LDA run on Sb4As3I3 (space group C2/m) finished: N(E) within ~0.2 eV of E_F = 0.445 states/eV per atom
PBEsol run on PbGa (space group P63/mmc) finished: N(E) within ~0.2 eV of E_F = 0.401 states/eV per atom, ⟨v_F⟩ = 10.19 10⁵ m/s, isotropically averaged Drude plasma energy = 7.510 eV, bare in-plane plasma frequency ω_p,ab = 7.505 eV, Drude plasma frequency for light polarized along c = 7.522 eV, orientationally averaged ρλ figure of merit = 11.28 10⁻¹⁶ Ω m²
PBEsol run on GaMn5CrGe (space group Amm2) (remark: doubtful) finished: N(E) within ~0.2 eV of E_F = 0.999 states/eV per atom, spin polarisation of the electronic states near the Fermi level = 27.39 %, maximum local spin moment = 1.558 Bohr magnetons
r2SCAN run on VWC2 (space group Pmm2), -2.25% isotropic strain within the (100) plane finished: N(E) within ~0.2 eV of E_F = 0.674 states/eV per atom, ⟨v_F⟩ = 3.269 10⁵ m/s, ΔE vs. the undeformed cell = 23.53 meV per atom, mean biaxial stress (tension positive) = -17.52 GPa
r2SCAN run on orthorhombic tungsten monoboride, uniaxial strain ε = -0.75% along [001] finished: N(E) within ~0.2 eV of E_F = 0.379 states/eV per atom, ⟨v_F⟩ = 6.994 10⁵ m/s, ΔE vs. the undeformed cell = 0.865 meV per atom, tension-positive uniaxial stress = -3.306 GPa
PBEsol run on cubic perovskite MoPbO3 (space group Pm-3m), at a pressure of 6 GPa finished: N(E) within ~0.2 eV of E_F = 0.385 states/eV per atom
r2SCAN run on ZnMgGeSb2 (space group P-6m2), at a pressure of 1 GPa finished: N(E) within ~0.2 eV of E_F = 0.348 states/eV per atom
PW91 run on Al5In2 (space group C2/m) finished: N(E) within ~0.2 eV of E_F = 0.396 states/eV per atom
PBEsol run on ordered W0.5Mo0.5Co3 (space group P-6m2), -0.5% isotropic strain within the (0001) plane finished: N(E) within ~0.2 eV of E_F = 0.794 states/eV per atom, spin polarisation of the electronic states near the Fermi level = -1.88 %, maximum local spin moment = 0.315 Bohr magnetons, ΔE vs. the undeformed cell = 1.247 meV per atom, mean biaxial stress (tension positive) = -3.178 GPa
PBEsol run on TaScH2 (space group Pmmm), +1.5% (001) biaxial strain, out-of-plane dimension fixed finished: N(E) within ~0.2 eV of E_F = 0.398 states/eV per atom, ⟨v_F⟩ = 3.430 10⁵ m/s, ΔE vs. the undeformed cell = 4.370 meV per atom, mean biaxial stress (tension positive) = 4.242 GPa
rVV10 run on Sn4SiC3 (space group Pmm2), at a pressure of 2 GPa finished: N(E) within ~0.2 eV of E_F = 0.347 states/eV per atom
PBEsol run on NiAgPI (space group R3m) finished: N(E) within ~0.2 eV of E_F = 0.544 states/eV per atom, ⟨v_F⟩ = 3.366 10⁵ m/s